First-principles data

r²SCAN+rVV10 gives Rb7AuO2I2 (space group Imm2) a per-atom electron population of the occupied I(5p) states of 5.7 and a normalized first moment of the occupied I 5p projected density of states about the VBM of -2.99 eV.